First-principles data

r2SCAN gives c-ZnS:In (F-43m) with In_Zn on 6.25% of Zn sites, 1.6×10²¹ cm⁻³ (neutral dopants in a periodic supercell, undoped r2SCAN lattice parameters, without SOC) (remark: not checked against measurements; its carriers are neither clearly free nor bound) a ΔE_VBM (doped minus undoped, host cores aligned) of 0.009 eV, a Bloch spectral weight of the VB edge of 96 %, an In character of the VBM of 0.7 % and a spin splitting at the top of the valence band (E_minority − E_majority) of 0.030 eV.
r2SCAN+rVV10 predicts that an unsupported (100) nanosheet comprising 6 cationic layers of antipolar Pbca-Hf₀.₅Zr₀.₅O₂ (Miller indices referred to a 10.0 × 5.2 × 5.1 Å cell, alternating Hf and Zr planes, 2 O adsorbed as peroxide per 27 Å² cell on each surface) (remark: not checked against measurements; the k-mesh can miss a band edge) has an electron affinity from the bulk CBM, averaged over both surfaces of 5.08 eV.
rev-vdW-DF2 gives an ordered monolayer of the thiol C11H24S (R-SH → RS* + H*, R = undecyl, H* on a surface anion) on uncovered (110) surface of TiO₂ with the rutile structure (surface density 2.61 molecules per nm², 1 in each cell) (remark: this kind of calculation missed its lab check; sensitive to the slab's thickness; such changes were mostly too negative) a coating-induced vacuum level shift without band bending of -0.68 eV.
r2SCAN gives a V_N–F complex near the Al₂SiO₅/GaN(0001) interface (0.8 Å deep in GaN, interface 2, N-face (0001̄) GaN/Al₂SiO₅) (remark: one site in one model; includes a wider rearrangement of the stack; its depth differs with its charge; not checked against measurements) a dissociation energy to interstitial F 5.1 Å inside the GaN, Fermi level at the bottom of the GaN conduction band of 2.83 eV.